SrIrZn2 [R3m] / HSE06 / lowest optical phonon frequency at Γ (imaginary shown as negative): 64.27 1/cm
Nb3W2Mo [P2/m], +2.25% uniaxial strain along [001], other dimensions held / r2SCAN / lowest optical phonon frequency at Γ (imaginary shown as negative): 102.4 1/cm
tetragonal ZnAg₂GeTe₄ [#82] / r2SCAN / lowest optical phonon frequency at Γ (imaginary shown as negative): 27.62 1/cm
orthorhombic SnGe₅Si₂ [#35], biaxial ε∥ = +4.5%, (001) plane / GFN1-xTB (tight binding) / lowest optical phonon frequency at Γ (imaginary shown as negative): 59.95 1/cm
Pb2SnZnSe4 [Pm] / PBEsol / lowest optical phonon frequency at Γ (imaginary shown as negative): 16.16 1/cm
rhombohedral In₇P₂AsSb₄ [#160] / PBEsol / lowest optical phonon frequency at Γ (imaginary shown as negative): 21.36 1/cm / average lattice thermal conductivity at room temperature: 7.574 W m⁻¹ K⁻¹ / in-plane (⊥ c) lattice thermal conductivity at room temperature: 8.142 W m⁻¹ K⁻¹ / isotropic average of the lattice thermal conductivity tensor at room temperature in the absence of isotopic disorder: 7.597 W m⁻¹ K⁻¹
CdI2-type SiS2 [P-3m1] / rVV10 / lowest optical phonon frequency at Γ (imaginary shown as negative): 221.8 1/cm
Sc6As2PSe3 [C2/m], -1.2% uniaxial strain along [100] / r2SCAN / lowest optical phonon frequency at Γ (imaginary shown as negative): 98.25 1/cm
tetragonal Ca₂NaAsO [#123] / PBEsol / lowest optical phonon frequency at Γ (imaginary shown as negative): 101.1 1/cm
trigonal Cu₂AgPd₃ [#164], shear strain of +1.2% between the [112̄0] and [0001] directions / PBEsol / lowest optical phonon frequency at Γ (imaginary shown as negative): 50.18 1/cm
orthorhombic cobalt monosilicide (CoSi) [#71], shear strain of +2.25% between the [010] and [001] directions / r2SCAN / lowest optical phonon frequency at Γ (imaginary shown as negative): 184.7 1/cm
monoclinic Ga₂In₃P₂Sb₃ [#5] / PET-MAD-S 1.6 (machine-learned potential) / lowest optical phonon frequency at Γ (imaginary shown as negative): 60.85 1/cm
cubic InTi₃B [#221] / PBEsol / lowest optical phonon frequency at Γ (imaginary shown as negative): 151.5 1/cm / λe-ph: 0.417 / 300 K electron mean free path: 2.754 nm
Pd5SiAs [P4/mmm] / PBEsol / lowest optical phonon frequency at Γ (imaginary shown as negative): 85.05 1/cm
cubic Ag₃HfS₄ [#215] / PBEsol / lowest optical phonon frequency at Γ (imaginary shown as negative): 39.14 1/cm
SnClBr3 [Cc] / rVV10 / lowest optical phonon frequency at Γ (imaginary shown as negative): 35.57 1/cm